With MACE-MPA-0 (machine-learned potential), we obtain for Zr_Ta in Ge1 Ta1 W1 in P31m (substitution level 1/9) a substitution energy of -0.9 eV.

With WC, we obtain for P_O (site 3 of 8) in Nb1 O8 Ti3 in Cm (substitution level 1/24) (remark: doubtful: it includes the strain energy of another functional's geometry) a substitution energy of 6.4 eV.

Calculations on Cu substituting for Rh in Mg3Rh3In in R-3m (1 in 12) with TM (remark: doubtful: it includes the strain energy of another functional's geometry) yield a substitution energy of 0.8 eV.

With DFT-HSE06, we obtain for O substituting for N in CaRuBN in P4/nmm (1 in 8) a substitution energy of -3.5 eV.

With DFT-PBEsol, we obtain for Mn_Nb in Nb1 Pt1 in P4/mmm (substitution level 1/16) a substitution energy of 1.0 eV.

Calculations on P_Sb (5-fold site) in Cu2 La1 Sb2 in Cmme (substitution level 1/12) with DFT-HSE06 (remark: doubtful: it includes the strain energy of another functional's geometry) yield a substitution energy of -0.3 eV.

With DFT-r2SCAN, we obtain for In_Zn (site 1 of 3) in Cd1 Mg1 S8 Zn6 in P-42m (substitution level 1/12) a substitution energy of 1.8 eV.

Calculations on Si_Al in Al1 Pt3 in Pm-3m (substitution level 1/8) with MACE-MPA-0 (machine-learned potential) yield a substitution energy of 1.3 eV.

Calculations on Sn_Si (6-fold site) in Ni3 Si4 in R-3m (substitution level 1/16) with DFT-r2SCAN yield a substitution energy of 0.4 eV.

With DFT-HSE06, we obtain for Se_B (site 4 of 4) in B4 Cr1 W3 in P1 (substitution level 1/16) a substitution energy of 5.3 eV.

Calculations on Ge_P in As2 Ga1 In2 P1 in P1 (substitution level 1/6) with DFT-HSE06 (remark: doubtful: it includes the strain energy of another functional's geometry) yield a substitution energy of 1.8 eV.

Calculations on Ta substituting for Hf in CaHfIr in P4/nmm (1 in 8) with DFT-PBEsol yield a substitution energy of 0.6 eV.